{"compound": "Hf3SnO8", "space_group": "P2", "method": "r2SCAN+rVV10", "ρ_calc [g cm⁻³]": 8.98, "E_compound − E_competing phases [meV/atom]": 40, "cohesive energy [eV atom⁻¹]": 7.21}
{"compound": "Ag2HgGeSe2S2", "space_group": "Pc, #7", "method": "r²SCAN", "shear modulus μ [GPa]": 14, "tensile modulus [GPa]": 39}
{"compound": "Hf2TiN3", "space_group": "I4/mmm", "system": "(110) surface", "method": "r²SCAN", "γ_surf [J m⁻²]": 1.6}
{"compound": "Rb3PS4", "space_group": "Pnma, #62", "method": "r2SCAN+rVV10", "bulk elastic modulus [GPa]": 21}
{"compound": "Hg3BeTe4", "space_group": "P-43m", "method": "r2SCANh", "average volume per atom [Å³ per atom]": 32}
{"compound": "Nb2SnC MAX phase", "lab value": "Young's modulus 216 GPa (211 MAX phase)", "method": "r²SCAN", "shear modulus μ [GPa]": 85, "tensile modulus [GPa]": 220}
{"compound": "FePt2", "space_group": "I4/mmm, #139", "method": "r²SCAN", "shear modulus μ [GPa]": 85, "tensile modulus [GPa]": 228}
{"compound": "rhombohedral LaNiO3", "system": "(10-14) facet", "method": "r²SCAN", "r2SCAN E_ads(H2, molecular) [eV]": -0.10}
{"compound": "Ba2CoO4", "space_group": "Pnma", "method": "r2SCAN+U", "ρ_calc [g cm⁻³]": 5.61, "E_compound − E_competing phases [meV/atom]": -18}
{"compound": "Sc2MgO", "space_group": "P63/mmc, #194", "method": "r2SCAN+rVV10", "ρ_calc [g cm⁻³]": 3.13, "E_compound − E_competing phases [meV/atom]": 67, "cohesive energy [eV atom⁻¹]": 4.87, "total density of states (TDOS) at E_F [per eV per atom]": 0.66}
{"compound": "Cu2CdSiSe4", "space_group": "Pmn21", "method": "r²SCAN", "formation enthalpy [eV atom⁻¹]": -0.5}
{"compound": "HoNi5Zn7", "space_group": "Imm2, #44", "system": "(011) facet, no spin", "method": "r²SCAN", "γ_surf [J m⁻²]": 1.6}